Simulation summary

NiSi (nickel monosilicide) (Pnma, #62), C hopping between interstitial positions, at the highest-energy transition state for diffusion along [100], C coordinated by 2 Ni and 4 Si
functional: r²SCAN
shortest C-Ni distance: 1.81 Å
shortest C-Si distance: 1.83 Å
distance of C from the nearest ideal Ni site: 1.24 Å
length of C's hop: 1.68 Å